Computed values

r²SCAN+D3(BJ) predicts that a Si dopant on an O site in rhombohedral barium titanium oxide (1-in-21 replacement) has a total spin magnetic moment of the cell of 2 μ_B and a maximum site-projected spin moment of 0.712 μ_B. PBEsol+SOC predicts that substitutional Mo in gray elemental selenium (5.56% Mo substitution) (remark: doubtful: the moment doesn't fit the electron count, so bands are partly filled on this k-mesh) has a total spin magnetic moment of the cell of 1.639 μ_B, a maximum site-projected spin moment of 1.063 μ_B and a maximum absolute m_orb over all atomic sites of 0.004 μ_B. LDA predicts that the neutral N vacancy (site 1 of 8) in ScInAl6N8 (space group P3m1) (64-atom supercell) (remark: doubtful) has a total spin magnetic moment of the cell of 0.000 μ_B and a maximum site-projected spin moment of 0.000 μ_B. PBEsol gives neutral antisite Co on the Sn sublattice in Zr3CoAl3Sn2 (space group P31m) (27-atom supercell) a total spin magnetic moment of the cell of 0.000 μ_B and a maximum site-projected spin moment of 0.000 μ_B.